First-principles data

When CaNa2NpSe4 (space group P2/m) is calculated with r2SCAN+rVV10 shifted to the HSE06 gap, the refractive index n (λ → ∞) is 2.33, the high-frequency relative permittivity is 5.44, the n(589 nm) is 2.54, the Δn (long-wavelength limit) is 0.182, the Δn at 589 nm is 0.266 and the threshold energy for direct absorption of 1 per micrometer is 2.34 eV. We ran r2SCAN+rVV10 shifted to the HSE06 gap on Ag2K2Te4Ti (space group C222) and found that its refractive index n (λ → ∞) is 2.64, its high-frequency relative permittivity is 6.98, its n(589 nm) is 3.32, its Δn (long-wavelength limit) is 0.100, its Δn at 589 nm is 0.328 and its threshold energy for direct absorption of 1 per micrometer is 1.85 eV. When PbHgBr2 (space group R-3m) is calculated with r2SCAN+rVV10 shifted to the HSE06 gap, the refractive index n (λ → ∞) is 2.28, the high-frequency relative permittivity is 5.18, the n(589 nm) is 2.45, the Δn (long-wavelength limit) is 0.000, the Δn at 589 nm is 0.009 and the threshold energy for direct absorption of 1 per micrometer is 2.70 eV. When HgLiNpO5 (space group C2/c) is calculated with r2SCAN shifted to the HSE06 gap+SOC, the refractive index n (λ → ∞) is 2.15, the high-frequency relative permittivity is 4.61, the n(589 nm) is 2.30, the Δn (long-wavelength limit) is 0.136, the Δn at 589 nm is 0.195 and the threshold energy for direct absorption of 1 per micrometer is 2.34 eV. We ran r2SCAN shifted to the HSE06 gap on AsO3Sr (space group P1) and found that its refractive index n (λ → ∞) is 1.74, its high-frequency relative permittivity is 3.03, its n(589 nm) is 1.77, its Δn (long-wavelength limit) is 0.053, its Δn at 589 nm is 0.057 and its Abbe coefficient is 39. When Ca3O12Se4Zn (space group I41/a) is calculated with r2SCAN shifted to the HSE06 gap, the refractive index n (λ → ∞) is 1.74, the high-frequency relative permittivity is 3.02, the n(589 nm) is 1.77, the Δn (long-wavelength limit) is 0.007, the Δn at 589 nm is 0.008 and the Abbe coefficient is 40. When C19H14FN3O3 (space group P-1) is calculated with r2SCAN+rVV10 shifted to the HSE06 gap, the refractive index n (λ → ∞) is 1.81, the high-frequency relative permittivity is 3.27, the n(589 nm) is 1.88, the Δn (long-wavelength limit) is 0.373, the Δn at 589 nm is 0.460 and the Abbe coefficient is 14. When CuNiO7P2 (space group P-1) is calculated with r2SCAN+U shifted to the HSE06 gap, the refractive index n (λ → ∞) is 1.75, the high-frequency relative permittivity is 3.05, the n(589 nm) is 1.77, the Δn (long-wavelength limit) is 0.123, the Δn at 589 nm is 0.143 and the Abbe coefficient is 34. When orthorhombic bismuth chromite is calculated with r2SCAN+U shifted to the HSE06 gap, the refractive index n (λ → ∞) is 2.53, the high-frequency relative permittivity is 6.40, the n(589 nm) is 2.64, the Δn (long-wavelength limit) is 0.027, the Δn at 589 nm is 0.031 and the Abbe coefficient is 18. We ran r2SCAN shifted to the HSE06 gap on ordered Ba0.8Sr0.2SnO3 (space group P4/mmm) and found that its refractive index n (λ → ∞) is 1.98, its high-frequency relative permittivity is 3.92, its n(589 nm) is 2.03, its Δn (long-wavelength limit) is 0.000, its Δn at 589 nm is 0.000 and its Abbe coefficient is 24. When C15H15NO3S (space group P-1) is calculated with r2SCAN+rVV10 shifted to the HSE06 gap, the refractive index n (λ → ∞) is 1.76, the high-frequency relative permittivity is 3.09, the n(589 nm) is 1.80, the Δn (long-wavelength limit) is 0.202, the Δn at 589 nm is 0.229 and the Abbe coefficient is 25. We ran r2SCAN shifted to the HSE06 gap on AsCl2NZn4 (space group I-4) and found that its refractive index n (λ → ∞) is 2.25, its high-frequency relative permittivity is 5.08, its n(589 nm) is 2.40, its Δn (long-wavelength limit) is 0.013, its Δn at 589 nm is 0.001 and its threshold energy for direct absorption of 1 per micrometer is 2.48 eV. When SrGa2TiO6 (space group C2/c) is calculated with r2SCAN shifted to the HSE06 gap, the refractive index n (λ → ∞) is 1.82, the high-frequency relative permittivity is 3.31, the n(589 nm) is 1.85, the Δn (long-wavelength limit) is 0.083, the Δn at 589 nm is 0.087 and the Abbe coefficient is 38. We ran r2SCAN+U shifted to the HSE06 gap on Co2P2O7 (space group C2/c) and found that its refractive index n (λ → ∞) is 1.70, its high-frequency relative permittivity is 2.90, its n(589 nm) is 1.72, its Δn (long-wavelength limit) is 0.057, its Δn at 589 nm is 0.061 and its Abbe coefficient is 57. When LaO4ScSr (space group Cmc21) is calculated with r2SCAN shifted to the HSE06 gap, the refractive index n (λ → ∞) is 1.97, the high-frequency relative permittivity is 3.89, the n(589 nm) is 2.01, the Δn (long-wavelength limit) is 0.042, the Δn at 589 nm is 0.043 and the Abbe coefficient is 39. When chromium phosphorus tetrasulfide (space group C2/m) is calculated with r2SCAN+rVV10 shifted to the HSE06 gap, the refractive index n (λ → ∞) is 3.20, the high-frequency relative permittivity is 10.2, the n(589 nm) is 3.74, the Δn (long-wavelength limit) is 0.683, the Δn at 589 nm is 1.375 and the threshold energy for direct absorption of 1 per micrometer is 0.85 eV. We ran r2SCAN shifted to the HSE06 gap on ZnPuO4 (space group Pnc2) and found that its refractive index n (λ → ∞) is 2.32, its high-frequency relative permittivity is 5.38, its n(589 nm) is 2.50, its Δn (long-wavelength limit) is 0.029, its Δn at 589 nm is 0.104 and its threshold energy for direct absorption of 1 per micrometer is 2.66 eV. When AlF6NiTl (space group P312) is calculated with r2SCAN+U shifted to the HSE06 gap, the refractive index n (λ → ∞) is 1.53, the high-frequency relative permittivity is 2.34, the n(589 nm) is 1.55, the Δn (long-wavelength limit) is 0.007, the Δn at 589 nm is 0.009 and the Abbe coefficient is 49. We ran r2SCAN shifted to the HSE06 gap+SOC on F3FrZn (space group Pm-3m) and found that its refractive index n (λ → ∞) is 1.66, its high-frequency relative permittivity is 2.76, its n(589 nm) is 1.68, its Abbe coefficient is 63, its threshold energy for direct absorption of 1 per micrometer is 5.06 eV and its calculated energy difference ΔE (absorption onset minus band gap) is 0.20 eV. We ran r2SCAN+rVV10 shifted to the HSE06 gap on AgAsB2O6 (space group C2/c) and found that its refractive index n (λ → ∞) is 1.77, its high-frequency relative permittivity is 3.14, its n(589 nm) is 1.80, its Δn (long-wavelength limit) is 0.055, its Δn at 589 nm is 0.059 and its Abbe coefficient is 40. When CuLuS2 (space group Pnma) is calculated with r2SCAN shifted to the HSE06 gap, the refractive index n (λ → ∞) is 2.60, the high-frequency relative permittivity is 6.74, the n(589 nm) is 2.78, the Δn (long-wavelength limit) is 0.115, the Δn at 589 nm is 0.164 and the Abbe coefficient is 10. When Cu2In2MgS5 (space group Cm) is calculated with r2SCAN shifted to the HSE06 gap, the refractive index n (λ → ∞) is 2.53, the high-frequency relative permittivity is 6.40, the n(589 nm) is 2.69, the Δn (long-wavelength limit) is 0.076, the Δn at 589 nm is 0.179 and the threshold energy for direct absorption of 1 per micrometer is 1.40 eV. We ran r2SCAN+rVV10 shifted to the HSE06 gap on BiAuS2 (space group R-3m) and found that its refractive index n (λ → ∞) is 2.92, its high-frequency relative permittivity is 8.54, its n(589 nm) is 3.32, its Δn (long-wavelength limit) is 0.241, its Δn at 589 nm is 0.187 and its threshold energy for direct absorption of 1 per micrometer is 2.42 eV. When Br2Cs2F2Pd (space group Pmm2) is calculated with r2SCAN+rVV10 shifted to the HSE06 gap, the refractive index n (λ → ∞) is 1.72, the high-frequency relative permittivity is 2.97, the n(589 nm) is 1.76, the Δn (long-wavelength limit) is 0.170, the Δn at 589 nm is 0.205 and the Abbe coefficient is 24. When AgLuO2 (space group P63/mmc) is calculated with r2SCAN shifted to the HSE06 gap, the refractive index n (λ → ∞) is 2.10, the high-frequency relative permittivity is 4.42, the n(589 nm) is 2.17, the Δn (long-wavelength limit) is 0.064, the Δn at 589 nm is 0.081 and the Abbe coefficient is 22. When C26H18Br2Cl2CuN4O6S2 (space group P-1) is calculated with r2SCAN+rVV10 shifted to the HSE06 gap, the refractive index n (λ → ∞) is 1.84, the high-frequency relative permittivity is 3.38, the n(589 nm) is 1.90, the Δn (long-wavelength limit) is 0.438, the Δn at 589 nm is 0.498 and the Abbe coefficient is 18. When ordered Zr0.5Ti0.5RhBi (space group Pm) is calculated with r2SCAN shifted to the HSE06 gap, the refractive index n (λ → ∞) is 4.22, the high-frequency relative permittivity is 17.8, the n(589 nm) is 6.24, the Δn (long-wavelength limit) is 0.009, the Δn at 589 nm is 0.041 and the threshold energy for direct absorption of 1 per micrometer is 1.72 eV. When K2Sc2Se6U (space group C2/m) is calculated with r2SCAN+rVV10 shifted to the HSE06 gap, the refractive index n (λ → ∞) is 2.28, the high-frequency relative permittivity is 5.19, the n(589 nm) is 2.42, the Δn (long-wavelength limit) is 0.227, the Δn at 589 nm is 0.320 and the threshold energy for direct absorption of 1 per micrometer is 2.44 eV. When H2I2Th (space group R-3m) is calculated with r2SCAN+rVV10 shifted to the HSE06 gap, the refractive index n (λ → ∞) is 2.43, the high-frequency relative permittivity is 5.88, the n(589 nm) is 2.57, the Δn (long-wavelength limit) is 0.004, the Δn at 589 nm is 0.010 and the Abbe coefficient is 12. We ran r2SCAN+U shifted to the HSE06 gap on SrFe(TeO3)2 (space group C2/c) and found that its refractive index n (λ → ∞) is 1.90, its high-frequency relative permittivity is 3.60, its n(589 nm) is 1.96, its Δn (long-wavelength limit) is 0.112, its Δn at 589 nm is 0.128 and its threshold energy for direct absorption of 1 per micrometer is 2.80 eV. We ran r2SCAN shifted to the HSE06 gap on Ni2NpS4Tl2 (space group C2/m) and found that its refractive index n (λ → ∞) is 3.08, its high-frequency relative permittivity is 9.51, its n(589 nm) is 3.76, its Δn (long-wavelength limit) is 0.584, its Δn at 589 nm is 0.847 and its threshold energy for direct absorption of 1 per micrometer is 1.79 eV. We ran r2SCAN+rVV10 shifted to the HSE06 gap on Cl6LiTl3 (space group P21/c) and found that its refractive index n (λ → ∞) is 2.03, its high-frequency relative permittivity is 4.14, its n(589 nm) is 2.12, its Δn (long-wavelength limit) is 0.008, its Δn at 589 nm is 0.010 and its threshold energy for direct absorption of 1 per micrometer is 2.87 eV.